PBEsol run on epsilon-dititanium nitride (P42/mnm), (001) in-plane biaxial strain of +3.6%, no out-of-plane cell relaxation finished: resistivity times mean free path, ρλ (along c) = 8.002 10⁻¹⁶ Ω m², energy relative to the unstrained cell = 46.59 meV/atom, mean in-plane stress, positive in tension = 15.65 GPa
PBE run on hexagonal tungsten monocarbide finished: resistivity times mean free path, ρλ (along c) = 29.63 10⁻¹⁶ Ω m²
r2SCAN run on CdCuSi (P63/mmc) finished: resistivity times mean free path, ρλ (along c) = 6.297 10⁻¹⁶ Ω m²
PBEsol run on rutile-type iridium(IV) oxide, +1.2% isotropic strain within the (001) plane finished: resistivity times mean free path, ρλ (along c) = 15.96 10⁻¹⁶ Ω m², energy relative to the unstrained cell = 4.363 meV/atom, mean in-plane stress, positive in tension = 5.374 GPa
PBEsol run on rock-salt LaSb (Fm-3m), -2% biaxial strain in the (001) plane finished: resistivity times mean free path, ρλ (along c) = 87.71 10⁻¹⁶ Ω m², energy relative to the unstrained cell = 13.90 meV/atom, mean in-plane stress, positive in tension = -3.508 GPa
r2SCAN run on TaGa3 (I4/mmm) finished: resistivity times mean free path, ρλ (along c) = 37.29 10⁻¹⁶ Ω m²
PBEsol run on YZnSn (P63/mmc) finished: resistivity times mean free path, ρλ (along c) = 12.73 10⁻¹⁶ Ω m²
LDA run on Be (beryllium) (P63/mmc) finished: resistivity times mean free path, ρλ (along c) = 25.60 10⁻¹⁶ Ω m²